First-principles data

[PBE0-D3(BJ)//ωB97X-D3(BJ)] reactant complex of the gas-phase oxidative addition Ir(MeCp) + Cl2 → Ir(MeCp)Cl2, total spin 1 (remark: not checked against measurements; strong spin-orbit coupling is left out): relative enthalpy ΔH at 298 K (isolated reactants taken as zero) = -15.4 kJ mol⁻¹
[LDA] (Pb, Ta) co-doped rutile TiO2 with 1 Pb and 2 Ta on Ti sites in 16 formula units, minimum-energy configuration among those tried, relaxed to σ = 0, SG P1, ideal rutile axes a ≤ b, one domain, 0 K, constant strain (remark: the same calculation in r2SCAN+rVV10 missed its lab check; the rutile cell can't hold a distortion that may lower it; the cell is polar, so this may be a frozen ferroelectric's response; the gap is narrow, which makes responses unsure; undoped rutile TiO2 comes out much too soft): large-signal permittivity along c over ±1 MV/cm = 256, change in c-axis polarization on applying 1 MV/cm along c with the stiffer polarity = 21.18 μC/cm2, volumetric energy density stored at a c-axis bias of 1 MV/cm of the stiffer polarity = 8.87 J/cm³, dielectric polarization induced by a c-axis bias of 1 MV/cm of the softer polarity = 24.03 μC/cm2, c-axis energy storage density (ESD) at 1 MV/cm for the softer polarity = 9.49 J/cm³
[r2SCAN molecular dynamics] rearranged form of amorphous Al2O3 with OH, then modified (OH replaced by Cl: 5.4 per nm²), recoil ejection of AlCl2 from the surface, kick along the outward normal to the group AlCl2 as a whole, which has 2 Al-O bonds to the surface and whose Al lies 1.77 Å below the highest atom, 1.11 nm² cell at 0 K, one trajectory after a recoil of 23.68 eV (remark: a learned potential made the glass): atomic-sphere magnetic moment of the AlCl2 group at t = 61.57 fs = 0.00 Bohr magnetons, atomic-sphere magnetic moment of the AlCl2 group at t = 72.07 fs = 0.19 Bohr magnetons, atomic-sphere magnetic moment of the AlCl2 group at t = 82.57 fs = 0.29 Bohr magnetons, atomic-sphere magnetic moment of the AlCl2 group at t = 94.57 fs = 0.34 Bohr magnetons
[r2SCAN+rVV10] bare C54-TiSi2(001), C atom (bonded to O and Mo; one of 3 alike) of intact adsorbed Mo(CO)6, coverage 0.64 per nm² (remark: the thin slab distorts; the surface is metastable, as it has a lower form; at best metastable, as a reacted form is lower): d_C-O = 1.15 angstrom, d_C-Mo = 2.02 angstrom, height above the topmost non-hydrogen atom of the adsorbate-free surface = 3.7 angstrom
[r2SCAN] adsorbate-free GaP(110), recoil ejection of Ga from the surface, Ga atom 0.60 Å below the topmost atom, with 3 Ga-P bonds to the surface, recoil along the outward surface normal, 1.25 nm² cell, 0 K (remark: not checked against measurements): unrelaxed removal energy of neutral Ga (all atoms fixed) = 6.34 eV
[HSE06 on r2SCAN geometries] amorphous In-Zn oxide (In:Zn = 1:1), O atom (bonded to 1 In and 3 Zn; 3.53 Å from the defect) at an O vacancy (charge +2; the missing O was bonded to 2 In and 2 Zn; nearest metals Zn at 2.1 Å, Zn at 2.2 Å, In at 2.3 Å, In at 2.8 Å and In at 3.3 Å) (remark: such values missed their lab check; a learned potential made the glass): NQCC C_Q for ¹⁷O = -1.27 MHz
[RPBE] Al monomer on bare TaC(100) (remark: the same calculation in r2SCAN+rVV10 missed its lab check on metal adatoms): energy change on adsorbing an isolated atom on the surface (negative if bound) = -2.618 eV
[r2SCAN] 4H-SiC (P63mc) with Mn on 2.78% of the Si sites (1.3×10²¹ cm⁻³), periodic array of neutral dopants, site beside 4 C (quasi-cubic), at the undoped r2SCAN lattice, site symmetry 3m (remark: not checked against measurements; another form is close in energy, and other methods may prefer it): mean NN distance dNN of Mn = 1.965 angstrom, shortest Mn nearest-neighbor distance = 1.963 angstrom, largest distance from Mn to a nearest neighbor = 1.965 angstrom, off-centre displacement of manganese = 0.03 angstrom, net magnetic moment per dopant = 3 Bohr magnetons, ⟨dNN⟩ of the replaced atom in the pure host = 1.885 angstrom
[r2SCAN] a-In-W-O (In:W = 5:1) containing an H_i defect, -1 charge state, H–In bond lengths 1.87 Å and 1.91 Å, shortest H···O distance 2.75 Å (remark: a learned potential made the glass; this method's wavenumbers just missed their lab check): highest harmonic vibrational frequency of H = 1461 cm-1, QTAIM charge of H = -0.42 e
[PBEsol ΔSCF on r2SCAN+rVV10 geometries] bare monoclinic HfO2(001), Xe atom (bonded to 2 F) of intact adsorbed XeF2, coverage 0.95 per nm² (remark: not checked against measurements; the surface is metastable, as it has a lower form; at best metastable, as a reacted form is lower; less sure, as electrons probably drifted into a level that the hole pulls down): Xe 3d5/2 XPS peak shift in binding energy, referenced to Xe with 2 bonded F neighbours in XeF2 vapour = -1.78 eV
[HSE06] quartz (SiO2) [P3221], Zr-S pair (Zr_Si–S_O), ground-state configuration in each charge state (remark: not checked against measurements): minimum principal component of the elastic dipole tensor for q = 0 (positive = expansive) = 2.6 eV, intermediate eigenvalue of the elastic dipole tensor in charge state 0 (positive for lattice expansion) = 8.5 eV, largest principal value of the elastic dipole tensor in charge state 0 (positive for lattice expansion) = 15.8 eV
[r2SCAN ΔSCF] hexagonal La2O3 [P-3m1], Hf on La's site next to interstitial O, charge -1, atom: Hf with 5 O at 1.95 to 2.20 Å, part of the defect (remark: such values missed their lab check, which had only other elements; the frozen core may make Hf's shifts 10 to 20% too large): Hf 4f XPS chemical shift vs. Hf on the La site (q = +1) = -0.73 eV, Hf 4f initial-state CLS vs. Hf_La (q = +1) = -0.80 eV, final-state relaxation contribution to the Hf 4f BE shift (reference: Hf on the La sublattice at charge +1) = 0.07 eV
[DD-RSH-CAM] Ge4Se3S [P-1], P incorporated on the Se sublattice (P_Se), alloy with ordered site occupancy, 2i crystallographic site with 3 adjacent germanium atoms, 2.56 Å away on average: r_min(P–Se), charge state q = +1 = 2.33 angstrom, distance of the P atom from the lattice site, charge +1 = 0.84 angstrom, r_min(P–Ge), charge state q = -1 = 2.44 angstrom, distance of the P atom from the lattice site, charge -1 = 0.09 angstrom
[r2SCAN+rVV10//rev-vdW-DF2] surface reaction Si2Cl6(ads) → 2 SiCl3(ads) on Si-terminated tetragonal MoSi2(112) with 6.5 Cl per nm² coadsorbed, supercell area of 1.24 nm² (remark: the same calculation in rev-vdW-DF2 missed its lab check on clean surfaces' barriers; the surface itself rearranges; the layer rearranges into a higher form than its reference, and a lower one may exist; may include a further rebuilding of the surface; a lower path, on which other bonds change too, may exist; the clean surface's value is doubtful): difference in gas-referenced transition-state energy between the covered and clean surfaces (covered − clean) = 3.20 eV
[HSE06] rutile GeO2 [P42/mnm], Rh incorporated on the Ge sublattice (Rh_Ge), charge 0, spin 1/2, about D2h symmetry, nucleus: O with 3 Ge at 1.87 to 1.92 Å, 3.46 Å from the atom with the most spin, mean of 4 alike: ¹⁷O principal hyperfine coupling constant (smallest in magnitude) = 0.54 MHz, intermediate-magnitude principal value of the ¹⁷O hyperfine tensor = 0.77 MHz, ¹⁷O principal hyperfine coupling constant (largest in magnitude) = 1.47 MHz, core correction A1c to the ¹⁷O Fermi-contact hyperfine coupling = 0.16 MHz
[ωB97X-D3(BJ)] gaseous MnCp(CO)(OH2)⁺, sextet, cation of: aqua(carbonyl)(cyclopentadienyl)manganese: carbonyl ligand Hirshfeld spin population = 0.09, Hirshfeld spin population of the water ligand = 0.07
[detailed balance with unit sticking on optB88-vdW//rev-vdW-DF2] Ir(100) with adsorbed MeCpH, MeCpH: 1-methylcyclopentadiene (remark: the same calculation in rev-vdW-DF2 missed its lab check on binding energies): log10 k_des(200 °C) in s⁻¹ = -11.9, log10 k_des(300 °C) in s⁻¹ = -6.5, log10 k_des(400 °C) in s⁻¹ = -2.7
[HSE06] V_O defect in the interface region of a-Al2O3 on a-SiO2, z = 5.2 Å into amorphous Al2O3, with z = 0 at interface 1 (remark: one site in one model; a metastable level; includes a wider rearrangement of the stack; the carrier is trapped on other atoms nearby; this method missed its lab check): +1/0 CTL referenced to the VBM of amorphous Al2O3 = 4.12 eV
[transition-state theory on r2SCAN+rVV10] hydroxylated rutile SnO2(110), with 4.7 terminal OH and 4.7 bridging OH per nm², reaction O-SnMe3* + H2O → O-SnMe2(OH)* + CH4 (co-reactant's ligand exchange; following O-H* + SnMe4 → O-SnMe3* + CH4; the grafted Sn is bonded to one O of the surface), 1.29 nm² cell (remark: this method missed its lab check on barriers; other bonds change too; sensitive to the slab's thickness): log10 of the rate in s⁻¹ per unoccupied site for gas-phase reactant at 1 Torr crossing the barrier at 100 °C = -7.0, log10 of the rate in s⁻¹ per unoccupied site for gas-phase reactant at 1 Torr crossing the barrier at 200 °C = -5.3, log10 of the rate in s⁻¹ per unoccupied site for gas-phase reactant at 1 Torr crossing the barrier at 300 °C = -4.2, log10 of the rate in s⁻¹ per unoccupied site for gas-phase reactant at 1 Torr crossing the barrier at 400 °C = -3.4, log k (base 10, s⁻¹) referenced to the adsorbed state, T = 100 °C = -5.3, log k (base 10, s⁻¹) referenced to the adsorbed state, T = 200 °C = -1.7
[binary-encounter-Bethe (BEB) theory on G0W0 levels//ωB97X-D3(BJ)] gaseous GaH2(NHMe), name: dihydrido(methylamido)gallium (remark: this method missed its lab check): maximum of the total ionization cross section σ_ion(E) for electron collisions = 9.66 Å²
[HSE06] oxygen vacancy in amorphous InGaZnO4, average over 3 sites, each O site surrounded by 1 Ga + 2 Zn (remark: a learned potential made the glass; not checked against measurements; the RPA puts such levels lower in energy; some of its traps are shallow in r2SCAN, and may ionise in a larger cell): (2+/0) charge transition level below the CBM = -0.35 eV, (+2/0) charge transition level below the conduction band minimum, after any downhill hop in each charge state = -0.35 eV
[PBEsol] bare Co(0001), band of the Mo-Cl stretch of Cl bonded to Mo (one mode per cell) at the reacting site after the step MoO2Cl2 → MoO2Cl* + Cl*, 0.8 nm² cell (remark: such values missed their lab check in r2SCAN+rVV10; the product may have lower forms): harmonic vibrational frequency = 407 cm-1
[rev-vdW-DF2//r2SCAN+rVV10] (10-10)-oriented AlN with one Al–OH bond per surface Al and one N–H bond per surface N, etch step *Al + *OH + HI(g) → *Al-I + H2O(g) (HI turning OH into H2O), cell area 0.93 nm² (remark: not checked against measurements; a higher saddle may lie on the way; no saddle was found; the surface is metastable, as it has a lower form): activation energy Ea referenced to the path's starting point = 0.75 eV
[DD-r2SCAN] rhombohedral perovskite LaAlO3, Sc incorporated on the Al sublattice (Sc_Al), ground-state configuration in each charge state (remark: not checked against measurements): (+/0) charge transition level above the VBM = 0.52 eV